First-principles data

According to DD-r²SCANH with spin-orbit coupling, Al5Sb3Te3 (#25) has a bandgap difference (lowest direct − fundamental, DD-r2SCANH) of 0.10 eV.
According to r²SCAN+rVV10, BiSb (R3m) has a mass per unit volume of 8.28 g cm⁻³, an energy above the convex hull of competing phases of -8 meV/atom and an energy of cohesion of 2.69 eV/atom. Measurements on BiSb (R-3m) find a density of 8.392 g/cm³ (284.15 K, specific gravity of Bi-Sb alloy).